First-principles data

CaAl$_{4}$Se$_{7}$ (#31) was studied in r²SCAN+rVV10, where its mean electron mass equals 0.49 electron masses. SrCu$_{4}$Al$_{4}$ (#87) was studied in r²SCAN, where its volume equals 18 Å³ per atom. Within r²SCAN, RbAu$_{2}$In$_{2}$ (#12) is found to have a volume of 28 Å³ per atom. Within r²SCAN, BaYCu$_{2}$O$_{5}$ (#123) is found to have a mean Bader basin volume (Ba) of 21.2 Å³, a mean Bader basin volume (Y) of 11.9 Å³, a mean Bader basin volume (Cu) of 9.1 Å³ and a mean Bader basin volume (O) of 12.0 Å³. Within r²SCAN, Nd$_{3}$Tl$_{5}$ (#63) is found to have a permittivity at 633 nm (ε1) of -1.2 and a permittivity at 633 nm (ε2) of 21. Y$_{6}$NbO$_{12}$ (#148) was studied in HSE06, where its sizes of the largest moments within atomic spheres (O) equals 0.45 μB. Ca$_{2}$GaVO$_{6}$ (#14) was studied in r²SCAN, where its bulk modulus equals 190 GPa. Within r²SCAN+U, doubly ordered perovskite NaYNiWO$_{6}$ is found to have an elastic constant (C11) of 241 GPa, an elastic constant (C12) of 112 GPa, an elastic constant (C13) of 97.7 GPa, an elastic constant (C22) of 248 GPa, an elastic constant (C23) of 102 GPa and an elastic constant (C33) of 240 GPa.